When cleavage on the (110) plane of TaC (Fm-3m) (cut between atomic planes 1.58 Å apart, with Ta and C outermost on both sides) is calculated with r2SCAN meta-GGA, the surface broken bond density Db is 28.4 per nm² and the longitudinal stiffness coefficient C_nnnn along the plane normal n is 643 GPa.
When mode I cleavage on (111) in aluminum (Fm-3m, cubic) (fracture between adjacent planes of atoms initially 2.30 Å apart) is calculated with r2SCAN meta-GGA, the surface broken bond density Db is 43.6 per nm² and the longitudinal stiffness coefficient C_nnnn along the plane normal n is 158 GPa.